Formula	Symmetry	System	Theory	Substitutional energy [eV]
Ga3AlN4	R3m	S substituting for N (site 4 of 4), 1 in 16	DFT (r2SCAN)	2.93